Computed values

Within r2SCAN molecular dynamics, the recoil ejection of H from the surface of (2×1)-reconstructed Si(100) surface with one H per dimer atom, to which 0.8 HCl per nm² are then added (one trajectory with 3.693 eV imparted along the outward normal to H lying 0.49 Å below the uppermost atom and held to the surface by 1 H-Si bond, 1.18 nm² surface cell at 0 K) is found to have a kinetic energy of H along the surface normal at t = 2.14 fs of 2.59 eV, a kinetic energy of H along the surface normal at t = 4.95 fs of 1.17 eV, a kinetic energy of H along the surface normal at t = 9.2 fs of 0.51 eV and a kinetic energy of H along the surface normal at t = 15.28 fs of 0.25 eV.
Within r2SCAN molecular dynamics, the recoil ejection of H from the surface of initially adsorbate-free W(110) slab with H added at an areal density of 4.7 nm⁻² (outermost surface H, 3-fold coordinated to W, one run after a 3.329 eV kick straight out along the normal, lateral cell area 0.85 nm², 0 K) is found to have a kinetic energy of H along the surface normal at t = 2.19 fs of 2.77 eV, a kinetic energy of H along the surface normal at t = 4.75 fs of 1.71 eV, a kinetic energy of H along the surface normal at t = 8.2 fs of 0.75 eV, a kinetic energy of H along the surface normal at t = 13.24 fs of 0.35 eV and a kinetic energy of H along the surface normal at t = 20.04 fs of 0.18 eV.
Within r2SCAN molecular dynamics, the recoil ejection of H from the surface of β-Si3N4(0001) with 6.0 Si-H and 6.0 NH per nm² (outermost H atom with 1 H-Si bond to the surface, 4.375 eV recoil along the outward surface normal, 1.50 nm² cell, 0 K, single trajectory) is found to have a kinetic energy of H along the surface normal at t = 1.94 fs of 3.37 eV, a kinetic energy of H along the surface normal at t = 4.3 fs of 1.90 eV, a kinetic energy of H along the surface normal at t = 7.55 fs of 0.89 eV, a kinetic energy of H along the surface normal at t = 11.97 fs of 0.48 eV and a kinetic energy of H along the surface normal at t = 17.65 fs of 0.28 eV.
Within r2SCAN molecular dynamics, the recoil ejection of H from the surface of α-cristobalite SiO2(101) with 4.9 single silanols per nm² (outermost H atom with 1 H-O bond to the surface, 7.426 eV recoil along the outward surface normal, 1.63 nm² cell, 0 K, single trajectory) is found to have a kinetic energy of H along the surface normal at t = 1.46 fs of 6.40 eV, a kinetic energy of H along the surface normal at t = 3.12 fs of 3.78 eV, a kinetic energy of H along the surface normal at t = 5.22 fs of 1.54 eV, a kinetic energy of H along the surface normal at t = 9.16 fs of 0.53 eV and a kinetic energy of H along the surface normal at t = 14.97 fs of 0.29 eV.